Simulation summary

* amorphous SiO₂ with 4.1×10¹⁴ OH/cm², reaction O-H* + Mn(iPr-amd)2 → O-Mn(iPr-amd)* + HiPr-amd (Mn(iPr-amd)2 = bis(N,N'-diisopropylacetamidinato)manganese), supercell area of 1.45 nm²: r²SCAN+rVV10 (remark: not checked against measurements; one patch of a glass that a learned potential made; the slab has a lower form) reaction energy (from the separated reactants to the adsorbed products) -2.23 eV, reaction energy (from the separated reactants to the separated products) -0.43 eV, reaction energy (from the separated reactants to the separated products, with the surface annealed) -0.64 eV, desorption energy of the gaseous product 1.80 eV
* pristine Cu(111), reaction Mn(EtCp)2 → C14H17Mn* + H* (by C-H scission; Mn(EtCp)2 = bis(ethylcyclopentadienyl)manganese), supercell area of 0.88 nm²: optB88-vdW//r²SCAN+rVV10 (remark: not checked against measurements; the gas's spin state is unsure) reaction energy (from the separated reactants to the adsorbed products) -1.89 eV
* pristine W(110), reaction [C4H9S]* + W(CO)6 → [C4H9S]W(CO)5* + CO at a full inhibitor layer of butanethiol (bound by BuSH → C4H9S* + ½ H2; 6.1 per nm²), supercell area of 1.48 nm²: r²SCAN+rVV10 (remark: not checked against measurements; other bonds change too) reaction energy (from the separated reactants to the separated products) 1.29 eV
* Si(100)-(2×1), with one OH and one H on each dimer, and every OH on the same side of the row, reaction O-H* + Ru(tmm)(CO)3 → O-Ru(CO)3(tmm·H)* (Ru(tmm)(CO)3 = tricarbonyl(trimethylenemethane)ruthenium), 1.18 nm² cell: r²SCAN+rVV10 (remark: not checked against measurements) reaction energy (from the separated reactants to the adsorbed products) -0.59 eV
* amorphous HfO₂ with 6.7×10¹⁴ OH/cm², reaction [C4H9S]* + GaMe3 → Me* + [C4H9S]GaMe2 (GaMe3 = trimethylgallium) at a full inhibitor layer of butanethiol (bound by BuSH + OH* → C4H9S* + H2O; 3.3 per nm²), supercell area of 1.19 nm²: r²SCAN+rVV10 (remark: not checked against measurements; one patch of a glass that a learned potential made) reaction energy (from the separated reactants to the separated products) 0.75 eV
* clean (010) surface of orthorhombic NiSi (Pnma, b < a and b < c), reaction [C4H9S]* + Ru(tmm)(CO)3 → [C4H9S]Ru(tmm)(CO)2* + CO (Ru(tmm)(CO)3 = tricarbonyl(trimethylenemethane)ruthenium) at a full inhibitor layer of butanethiol (bound by BuSH → C4H9S* + H*; 4.4 per nm²), supercell area of 1.13 nm²: optB88-vdW//r²SCAN+rVV10 (remark: not checked against measurements; the slab has a lower form) reaction energy (from the separated reactants to the adsorbed products) 1.17 eV, reaction energy (from the separated reactants to the separated products) 1.84 eV
* Si₀.₅Ge₀.₅(100)-2×1 surface with one hydrogen atom bonded to each end of every dimer, reaction Si-H* + RuO4 → Si-(RuO4·H)*, supercell area of 1.22 nm²: optB88-vdW//r²SCAN+rVV10 (remark: not checked against measurements; one random arrangement of the alloy) reaction energy (from the separated reactants to the adsorbed products) -2.71 eV
* (2×1)-O/Mo(110) with 1/2 ML of O at 3-fold sites, reaction RuCp2 → C10H9Ru* + H* (by C-H scission, with the H going to the surface's O; RuCp2 = bis(cyclopentadienyl)ruthenium), supercell area of 1.12 nm²: optB88-vdW//r²SCAN+rVV10 (remark: not checked against measurements) reaction energy (from the separated reactants to the adsorbed products) -0.48 eV
* pristine Ru(0001), reaction HfCl4 → HfCl4* (between the inhibitors) at a full inhibitor layer of (dimethylamino)dimethyl(octyl)silane (bound by SiMe2(nOct)(NMe2) → SiC12H28N* + ½ H2; 1.9 per nm²), supercell area of 1.57 nm²: optB88-vdW//r²SCAN+rVV10 (remark: not checked against measurements; the inhibitors move aside, over an unknown barrier) reaction energy (from the separated reactants to the adsorbed products) -2.01 eV
* amorphous WO₃ with 4.1 OH/nm² (model of the native oxide on W), reaction O-H* + Ru(EtCp)2 → O-Ru(EtCp)* + EtCpH (Ru(EtCp)2 = bis(ethylcyclopentadienyl)ruthenium) at a full inhibitor layer of 3-hexyne (bound by hexyne + H* → C6H11*; 2.7 per nm²), less one molecule per cell,, supercell area of 1.46 nm²: optB88-vdW//r²SCAN+rVV10 (remark: not checked against measurements; one patch of a glass that a learned potential made) reaction energy (from the separated reactants to the adsorbed products) 0.65 eV
* wurtzite-phase ZnO(0001) hydroxylated to a coverage of 5.6 bridge-bonded OH per nm², reaction [C6H6N]* + MoCl5 → Cl* + [C6H6N]MoCl4 at a full inhibitor layer of aniline (bound by aniline + OH* → C6H6N* + H2O; 4.9 per nm²), less one molecule per cell,, supercell area of 1.44 nm²: optB88-vdW//r²SCAN+rVV10 (remark: not checked against measurements; in the adsorbed product the ligand only bridges to the surface; its electronic state is in doubt; other bonds change too; the polar slab has an unscreened field; the reference layer relaxed to a lower form) reaction energy (from the separated reactants to the adsorbed products) -1.83 eV
* Ge(100)-2×1:H, with a single H on every dimer atom, reaction Ge-H* + MoO2Cl2 → Ge-MoO2Cl* + HCl, supercell area of 1.28 nm²: HSE06-D3(BJ)//r²SCAN+rVV10 (remark: not checked against measurements) reaction energy (from the separated reactants to the adsorbed products) -0.15 eV, reaction energy (from the separated reactants to the separated products) 0.10 eV, desorption energy of the gaseous product 0.25 eV
* distorted cubic TaN(100), bare, reaction Hacac → C5H8O2* (in which its C bonds to the surface's N; Hacac = acetylacetone (enol)), supercell area of 1.54 nm²: r²SCAN+rVV10 (remark: not checked against measurements; a structure isn't fully relaxed; the ideal slab's distortion is peculiar to this cell) reaction energy (from the separated reactants to the adsorbed products) -2.39 eV
* bare TiN(100), reaction Y(MeCp)3 → C18H20Y* + H* (by C-H scission, on the surface's metal atoms; Y(MeCp)3 = tris(methylcyclopentadienyl)yttrium) at a full inhibitor layer of aniline (bound by aniline → C6H6N* + ½ H2; 4.5 per nm²), less one molecule per cell,, 1.78 nm² cell: r²SCAN+rVV10 (remark: not checked against measurements; other bonds change too) reaction energy (from the separated reactants to the adsorbed products) 0.78 eV
* amorphous MoO3 with 4.1 OH per nm² (a model of molybdenum's native oxide), reaction Mo(MeCp)(CO)2(NO) → Mo(CO)2(NO)* + MeCp* (Mo(MeCp)(CO)2(NO) = dicarbonyl(methylcyclopentadienyl)(nitrosyl)molybdenum), 1.46 nm² cell: HSE06-D3(BJ)//r²SCAN+rVV10 (remark: not checked against measurements; a structure isn't fully relaxed; one patch of a glass that a learned potential made; other bonds change too) reaction energy (from the separated reactants to the adsorbed products) -0.51 eV
* amorphous Si₃N₄ with surface densities of 4.3 NH₂ and 4.3 NH per nm², reaction [C6H5O]* + HfCl4 → Cl* + [C6H5O]HfCl3 at a full inhibitor layer of phenol (bound by phenol → C6H5O* + H*; 1.7 per nm²), less one molecule per cell,, supercell area of 1.16 nm²: HSE06-D3(BJ)//r²SCAN+rVV10 (remark: not checked against measurements; its edge-sharing tetrahedra may be unusually reactive; one patch of a glass that a learned potential made; the slab has a lower form) reaction energy (from the separated reactants to the adsorbed products) -1.19 eV, reaction energy (from the separated reactants to the separated products) 0.30 eV